Compound; Space group; System; Functional; Remark; Result; observed
W₂S₃Te; No. 187; P3m1 order with 15% unlike pairs; vdW-DF-cx; doubtful: the gap is so narrow that the bands may be crossed or inverted; theoretical energy band gap 0.07 eV; -
21R-SiC; R3m; +2% biaxial strain in the (0001) plane; r²SCAN; -; theoretical lowest direct bandgap 3.336 eV; unstrained SiC (3C, F-43m): smallest direct gap 6.0 eV (298 K)
cubic ZrO₂; -; -; GGA-PBEsol; -; "unit-cell parameter a 5.064 Å; theoretical density 6.302 g/cm3; mean NN distance 2.193 Å"; a = 5.08 Å (fluorite), density 5.9 g/cm³ (cubic, stabilised with CaO)
ZrMoN₂ (zirconium molybdenum nitride); No. 187; -; SevenNet-0 (machine-learned potential); -; enthalpy of formation -0.91 eV/atom; -
FeTbGe₂O₇; No. 12; -; PBE+U; -; "unit-cell parameter a 10.87 Å; lattice parameter b 8.659 Å; cell parameter along the c axis 6.769 Å; lattice angle β of the conventional cell 117.4 degrees"; -
ZrHfSi₂O₈; No. 119; -1.5% biaxial strain in the (110) plane; GGA-PBE; -; m_e* 1.70 m_e; -
Al₂ZnP₂I₂; No. 5; C2 order with 50% unlike pairs; WC; -; theoretical energy band gap 0.97 eV; -
Mg₂HgZnS₄ (magnesium mercury zinc sulfide); No. 8; -; LDA; doubtful; m_e* 0.15 m_e; -